According to HSE06 hybrid DFT, a Nb8Fe(001) slab (space group Fmmm) (slab thickness = 20.5 Å) has a work function Φ of 4.75 eV.
According to HSE06 hybrid DFT, a neutral In vacancy (site 1 of 2) in CdIn2SeTe3 (space group P1) (35-atom cell) (remark: doubtful) has a calculated largest spacing between adjacent energy levels near the Fermi level of 0.757 eV.
At the r²SCAN+SOC level, an In atom occupying an Al lattice site (In_Al) (site 1 of 3) in Ca2MgAu3Al4 (space group C222) (sublattice concentration 1/12) shows a ΔE_sub of 0.50 eV.
At the DFT-LDA level, TaNbMo2P4 (space group P3m1) shows a formation energy per atom of -0.91 eV per atom.
According to HSE06+D3, a sheet of VSe2 (space group P-6m2) (1 layer) has a valence band maximum below the vacuum level of 6.05 eV.
At the HSE06 hybrid DFT level, a neutral Pd vacancy (next to 8 Pd and 4 Sb) in Pd5Cu2Sb (space group C2/m) (32-atom cell) shows a DOS near EF (about ±0.4 eV) of 0.281 states/eV per atom.
At the PET-OMAD-S (machine-learned potential) level, a neutral Sc vacancy (V_Sc) (next to 1 B and 5 Cl) in Sc4BBrCl4 (space group C2/m) (30-atom cell, μi = μi(pure element)) shows an E_form of 2.08 eV.
At the GGA-PBEsol level, an As atom occupying a Pb lattice site (As_Pb) (11-fold site) in Ba3Pb5 (space group Cmcm) (sublattice concentration 1/20) shows a DOS near EF (about ±0.4 eV) of 0.482 states/eV per atom.